Calculated properties

Within r²SCAN, an O atom (bonded to 3 In; 3.28 Å from the defect) at an O vacancy holding one H (charge -1; as H on metal; the missing O was bonded to 1 In, 1 Ga and 1 Zn; nearest metals In at 1.6 Å, Ga at 1.7 Å, Zn at 2.5 Å, Zn at 2.7 Å and Ga at 3.7 Å) in InGaZnO4 (amorphous) (remark: not checked against measurements; a learned potential made the glass; metals trap two of the electrons, and in HSE06 such forms are almost never as stable as charge +1; without the cell's charged background, about 0.2 eV higher per unit of positive charge; with the core hole its sign may differ) is found to have an initial-state O 1s binding-energy shift (relative to its element's mean in the defect-free film) of -0.20 eV and an initial-state O 1s binding-energy shift (relative to the same atom without the defect) of -0.16 eV.